First-principles data

According to DFT (PBEsol), a perovskite cell of 8 CaTiO3 units with co-substitution of 2 Ca by Na and 2 Ti by Ta (one special quasirandom structure, stress-free, space group P1, pseudo-cubic axes ordered a ≤ b ≤ c) (remark: the same calculation in r2SCAN+rVV10 missed its lab check; the perovskite cell's tilts and polarity may come from its cation order; the cell is polar, so this may be a frozen ferroelectric's response) has a soft-mode frequency along a of 53 cm-1, a soft-mode frequency along b of 53 cm-1, a soft-mode frequency along c of 239 cm-1, a soft-mode share of the ionic permittivity along a of 0.68, a soft-mode share of the ionic permittivity along b of 0.18 and a soft-mode share of the ionic permittivity along c of 0.13.

At the HSE06 on r2SCAN geometries level, a Zn atom (bonded to 4 O; 2.58 Å from the defect) at an O vacancy with one H 2.3 Å away (charge -1; as H on metal; the missing O was bonded to 3 In and 1 Ga; the metals nearest to the vacant site are In at 1.9 Å, In at 1.9 Å, Ga at 2.1 Å, In at 2.6 Å and Ga at 3.6 Å) in non-crystalline InGaZnO4 (remark: such values missed their lab check; a learned potential made the glass; it may ionize in a larger cell; metals trap two of the electrons, and in HSE06 such forms are almost never as stable as charge +1) shows a quadrupole coupling C_Q of ⁶⁷Zn of 30.7 MHz.

At the r2SCAN meta-GGA level, a Zn atom (bonded to 2 O and 1 H; to 3 O without the defect; 1.51 Å from the defect) at an O vacancy with one H 2.1 Å away (charge -1; as H on metal; the missing O was bonded to 1 In, 1 Ga and 1 Zn; the metals nearest to the vacant site are Zn at 1.5 Å, Ga at 1.6 Å, In at 2.4 Å, Ga at 3.1 Å and Zn at 3.3 Å) in amorphous multicomponent oxide with In, Ga and Zn cations in a mole ratio of 1:3:2 (remark: such values missed their lab check; a learned potential made the glass; the structure isn't a minimum in HSE06; metals trap two of the electrons, and in HSE06 such forms are almost never as stable as charge +1; the sign means little, as η is near 1) shows a quadrupole coupling C_Q of ⁶⁷Zn of -16.7 MHz and a field-gradient asymmetry η of 0.94.

According to r2SCAN meta-GGA, a hydrogen–vacancy defect pair (H_{i}–V_{Mo}) in molybdenite (MoS2) (space group P63/mmc) (2H polytype, at the measured lattice, charge -3, Cs symmetry, local vibrational mode: the 2nd highest of 3, a bend or wag of H across its bond to S) (remark: the structure may be metastable in r2SCAN) has an isotope shift of the harmonic wavenumber (D in place of the defect's H) of -188.8 cm-1, a harmonic H/D wavenumber ratio (D in place of the defect's H) of 1.379 and an isotope shift of the harmonic wavenumber (³⁴S in place of ³²S at an S 1.35 Å from the defect's H) of -0.7 cm-1.

At the HSE06 on r2SCAN geometries level, (001) cleavage of ZrO2 (space group P42/nmc) (tetragonal structure, interlayer spacing at the cut 0.56 Å, outermost layer O on both surfaces) (remark: not checked against measurements) shows a relaxed work of separation (both faces together, in the 1×1 cell) of 2.55 J/m².

At the HSE06 ΔSCF on r2SCAN geometries level, gold replacing silicon in zincblende SiGe (an ordered alloy, charge -1, atom: Ge with 3 Si at 2.35 to 2.42 Å and 1 Au at 2.46 Å, 2.5 Å from the defect) (remark: such values missed their lab check; the ground state's spin is unsure; one k-point can split like atoms by about 0.3 eV) shows a core-level Ge 2p binding-energy shift (relative to the perfect crystal) of -0.56 eV.

At the optB88-vdW//rev-vdW-DF2 level, the reaction WOF4* + Si* → WOF3* + SiF* on Si-terminated tetragonal WSi2(112) precovered with 14.5 Si per nm² (1.24 nm² cell) (remark: the same calculation in rev-vdW-DF2 missed its lab check on clean surfaces' barriers; an adsorbed state may be short-lived; the surface itself rearranges; the layer rearranges into a higher form than its reference, and a lower one may exist; the search may have missed a lower arrangement of the layer) shows an activation barrier from the separately adsorbed reactants of 1.05 eV.

At the r2SCAN+rVV10 level, the band of the O-H stretch of hydrogen-bonded OH bonded to Si (the lower in wavenumber of 2 such; one mode per cell) at the reacting site after the step O-Hf(C5H5)(NMe2)2* → O-HfH(C5H5)(NMe2)* + MeN=CH2 (earlier: HfCp(NMe2)3 binds at O-H and loses NMe2 as HNMe2) on α-cristobalite SiO2(101) with 4.9 single silanols per nm² (1.6 nm² cell) (remark: such values missed their lab check in r2SCAN+rVV10; the product may have lower forms; rough for a hydrogen-bonded group) shows an anharmonic wavenumber (Morse estimate) of 3210 cm-1.

At the r2SCAN+rVV10 level, the ligand transfer F* + SnCl4 → Cl* + SnFCl3, which hands Cl to a top Zn atom (originally bonded to 5 F) on ZnF2(110) (1.65 nm² cell) (remark: the product has a lower form) shows a zero-point correction to the reaction energy (from the separated reactants to the separated products) of 0.00 eV.

At the RPBE on rescaled rev-vdW-DF2 geometries level, Ni in place of one Ti atom 3.1 Å below the Si/Ti-terminated TiSi(210) surface (axes b < c < a) (remark: the same calculation in rev-vdW-DF2 missed its lab check on pure metals) shows a substitution energy (Ni taken from ferromagnetic solid Ni, Ti returned to solid Ti) of 2.00 eV and a segregation energy (from the like site 5.1 Å deep, negative if this site is favored) of -0.05 eV.

At the r2SCAN meta-GGA level, cerium replacing zinc in Zn4SeS3 (space group P-43m) (chemically ordered alloy) shows a Bader charge of the Ce atom (defect charge +2) of 1.97 e, a Bader charge of the Ce atom (defect charge +1) of 1.86 e and a Bader charge of the Ce atom (defect charge 0) of 1.59 e.

According to r2SCAN meta-GGA, an O atom (neighbours In at 2.07 Å (which has 7 O), In at 2.11 Å (5 O), In at 2.11 Å (5 O); 2.39 Å from the defect) at an O vacancy holding one H (charge -1; as H on metal; the missing O was bonded to 1 In, 2 Ga and 1 Zn; nearest metals Ga at 1.6 Å, Ga at 1.6 Å, Zn at 2.1 Å, In at 2.1 Å and In at 3.7 Å) in amorphous In-Ga-Zn oxide (In:Ga:Zn = 2:1:1) (remark: such values missed their lab check; a learned potential made the glass; it may ionize in a larger cell; metals trap two of the electrons, and in HSE06 such forms are almost never as stable as charge +1) has a quadrupole coupling C_Q of ¹⁷O of 5.45 MHz and a field-gradient asymmetry η of 0.30.

At the ωB97M-V/C-PCM//B3LYP-D4 level, aq. H2SO5 oxidation of GeH3-SiH3 (Ge-Si bond, SiGe cluster model) (3 more explicit waters, c(etchant) = 1 mol/L, etchant preassembled, oxidation in one step) (remark: this method missed its lab check; ωB97M-V's barriers for Ge and SiGe are far above those from measured etch rates) shows a Gibbs energy barrier at 25 °C (largest rise from the reactants or any minimum reached first) of 151.4 kJ/mol and a log10 of the Eyring rate per bond in s⁻¹ (25 °C, 1 mol/L of preassociated etchant) of -13.7.

At the DD-PBE0 on HSE06 geometries level, a vacancy–germanium defect pair (V_{Al}–Ge_{Al}) in AlN (charge +1, spin 3/2, about Cs symmetry, nucleus: N with 1 Ge at 1.81 Å and 2 Al at 1.85 Å, 3.41 Å from the atom with the most spin) shows an isotropic ¹⁴N hyperfine coupling a of 6.12 MHz, an axial ¹⁴N hyperfine coupling b (A∥ = a + 2b) of 2.59 MHz, a quadrupole coupling eQVzz/h of ¹⁴N of 1.94 MHz and a net spin on the atom (in its Voronoi cell) of 0.157 electrons.

According to DFT (PBEsol), ordered Se-for-Ge substitution (1 per 16 Ge sites) in Ge (space group Fd-3m) (neutral Ge15Se supercell, space group F-43m, (111)[11-2] shear, all other stress components relaxed) has a true shear stress (at 21% shear strain) of 2.75 GPa, a true shear stress (at 24.5% shear strain) of 3.06 GPa, a true shear stress (at 28% shear strain) of 3.23 GPa, a true shear stress (at 29.9% shear strain) of 3.23 GPa, a true shear stress (at 31.5% shear strain) of 3.23 GPa and a true shear stress (at 35% shear strain) of 3.10 GPa.

According to DFT (PBEsol), B diffusion along the coincidence interface of Ru(0001) with β-Si3N4(0001) (25:3 surface unit cells, twist angle 30°, in-plane strain in Si3N4 of 2.6% and 2.6%) (remark: the same calculation in r2SCAN missed its lab check; an idealized interface) has a segregation energy from its most stable site in bulk Ru (negative if bound) of -1.78 eV.